Simulation summary

Crystal  Symmetry  Case  Method  Remark  Result
Ga1 La1 Mg1  P31m  -  r²SCAN  -  mean density of states in a window of roughly ±0.4 eV centred on E_F 0.420 states/eV per atom
Cu6 Ga1 Sn1  P-6m2  neutral H interstitial (H_i), periodic cell with 24 atoms  SCAN  -  mean density of states in a window of roughly ±0.4 eV centred on E_F 0.274 states/eV per atom
Mo1 N2 Ta1  P-6  -  GGA-PBEsol  doubtful: the average over energy may be far from the value at the Fermi level itself, and can even change the other way  mean density of states in a window of roughly ±0.4 eV centred on E_F 0.458 states/eV per atom
CaCdZn  Ima2  Au substituting for Cd, 12.5% Au  GGA-PBE  -  mean density of states in a window of roughly ±0.4 eV centred on E_F 0.568 states/eV per atom
Al12 Mo1 Nb2 Ta1  Pmmm  -  r²SCAN  -  mean density of states in a window of roughly ±0.4 eV centred on E_F 0.230 states/eV per atom
ReWMo2P4I4  Pm  -  optB86b-vdW  -  mean density of states in a window of roughly ±0.4 eV centred on E_F 0.562 states/eV per atom
Nb6SiC2N3  Amm2  -  r²SCAN  -  mean density of states in a window of roughly ±0.4 eV centred on E_F 0.485 states/eV per atom
C1 Hf2 N3 Zr2  Cmmm  -  GGA-PBE  -  mean density of states in a window of roughly ±0.4 eV centred on E_F 0.280 states/eV per atom; mixing enthalpy with respect to Cmmm Hf4CN3 and Cmmm Zr4CN3 -3.303 meV atom⁻¹
BaPd2As2  P2/m  neutral As vacancy, 30-atom cell  GGA-PBEsol  -  mean density of states in a window of roughly ±0.4 eV centred on E_F 0.456 states/eV per atom
C1 Hf1 N1 Ti1  P4mm  Zr-on-Hf substitution (Zr_Hf) (next to 4 C and 2 N), 25% Zr substitution  optB88-vdW  -  mean density of states in a window of roughly ±0.4 eV centred on E_F 0.267 states/eV per atom
C1 N3 Ti4  R-3m  neutral vacancy on the Ti sublattice (V_Ti) (next to 3 C and 3 N), periodic cell with 32 atoms  GGA-PBE  -  mean density of states in a window of roughly ±0.4 eV centred on E_F 0.327 states/eV per atom
ordered TiTa0.5Nb0.5C2  R3m  neutral Nb on the Ti site (Nb_Ti) (site 2 of 2), periodic cell with 32 atoms  rev-vdW-DF2  -  mean density of states in a window of roughly ±0.4 eV centred on E_F 0.311 states/eV per atom
NbZrO4  P4/mmm  -  r²SCAN  doubtful  mean density of states in a window of roughly ±0.4 eV centred on E_F 0.547 states/eV per atom
C3 Ge1 Si3 Sn1  P3m1  neutral Ge on the Si site (Ge_Si) (site 3 of 3), periodic cell with 32 atoms  GGA-PBE  -  mean density of states in a window of roughly ±0.4 eV centred on E_F 0.127 states/eV per atom
C3 Hf1 Nb1 Ta1  P3m1  -  revPBE  -  mean density of states in a window of roughly ±0.4 eV centred on E_F 0.293 states/eV per atom
C1 Hf1 N1 Nb1  P4/mmm  -  GGA-PBEsol  -  mean density of states in a window of roughly ±0.4 eV centred on E_F 0.343 states/eV per atom
Pt3 S1 Se7 Ta1  P3m1  neutral vacancy on the Pt sublattice (V_Pt) (site 3 of 3), periodic cell with 36 atoms  PBE+D3(BJ)  -  mean density of states in a window of roughly ±0.4 eV centred on E_F 0.473 states/eV per atom
Co1 Ni1 Si4  R-3m  Ge-on-Si substitution (Ge_Si) (4-fold site), 6.25% Ge substitution  rSCAN  -  mean density of states in a window of roughly ±0.4 eV centred on E_F 0.186 states/eV per atom
Ge1 S1 Se1  P-3m1  In-on-Ge substitution (In_Ge) (next to 6 Se), 7.14% In substitution  PBE+D3(BJ)  -  mean density of states in a window of roughly ±0.4 eV centred on E_F 0.238 states/eV per atom
C1 Nb2 S2  -  In-on-Nb substitution (In_Nb) in a sheet, 1-in-14 replacement  GGA-PBE  -  mean density of states in a window of roughly ±0.4 eV centred on E_F 0.245 states/eV per atom
ordered Hf0.6Zr0.4STe  P3m1  I-on-Te substitution (I_Te) (site 3 of 5), 6.67% I substitution  LDA  -  mean density of states in a window of roughly ±0.4 eV centred on E_F 0.287 states/eV per atom
Cu1 O1  P4_2/mmc  neutral vacancy on the O sublattice (V_O), periodic cell with 32 atoms  GGA-PBEsol  -  mean density of states in a window of roughly ±0.4 eV centred on E_F 0.570 states/eV per atom
Al11 Ni1 Ti4  P4mm  Si-on-Al substitution (Si_Al) (site 3 of 7), 9.09% Si substitution  GGA-PBE  -  mean density of states in a window of roughly ±0.4 eV centred on E_F 0.492 states/eV per atom; total spin moment per cell 0.000 Bohr magnetons; highest spin moment of any atom 0.000 Bohr magnetons; spin polarisation of the electronic states near the Fermi level -1.48 %
Pt3PdSi4  Pm  -  GGA-PBE  -  mean density of states in a window of roughly ±0.4 eV centred on E_F 0.257 states/eV per atom
Ga3 Mg1  P6_3/mmc  -  BLYP  doubtful  mean density of states in a window of roughly ±0.4 eV centred on E_F 0.428 states/eV per atom
Ca1 Pb2 Sn1  P4/mmm  -  LDA  -  mean density of states in a window of roughly ±0.4 eV centred on E_F 0.405 states/eV per atom
Ta5Al2C3  R-3m  Ge substituting for Al, 16.7% Ge  SCAN  -  mean density of states in a window of roughly ±0.4 eV centred on E_F 0.251 states/eV per atom
CoNi3Si8  Pmmm  -  GGA-PBEsol  -  mean density of states in a window of roughly ±0.4 eV centred on E_F 0.191 states/eV per atom
ordered Hf1.5Ti1.5CN2  Cm  Zr-on-Ti substitution (Zr_Ti) (next to 1 C and 5 N), 1-in-9 replacement  r²SCAN  -  mean density of states in a window of roughly ±0.4 eV centred on E_F 0.288 states/eV per atom
Nb1 Se2  P6_3/mmc  -  vdW-DF-C09  -  mean density of states in a window of roughly ±0.4 eV centred on E_F 0.605 states/eV per atom
FeAl2B6  R-3m  Ge substituting for Al, 25% Ge  revTPSS  -  mean density of states in a window of roughly ±0.4 eV centred on E_F 0.224 states/eV per atom; spin polarisation of the electronic states near the Fermi level 21.64 %; total spin moment per cell 3.033 Bohr magnetons; highest spin moment of any atom 1.834 Bohr magnetons
TiTa2NbO8  C2/m  -  PBEsol+U  -  mean density of states in a window of roughly ±0.4 eV centred on E_F 0.439 states/eV per atom